optB88-vdW gives CrCo2Al (space group Fm-3m) (+2% biaxial strain in the (001) plane, other dimensions held) a net magnetic moment of 0.75 μB per atom. In the lab, unstrained CrCo2Al (Fm-3m) shows a saturation moment per atom of 0.325 μB (low temperature compared to Tc, SQUID magnetometry). PBE0 gives tetragonal MnNa$_2$S$_4$Sn (space group I-4) a net magnetic moment of 0.00 μB per atom.